[HSE06] monoclinic Cd2SnSe2Te (space group C2/m, monoclinic): mean density of states in a window of roughly ±0.4 eV centred on EF = 0.119 states/eV per atom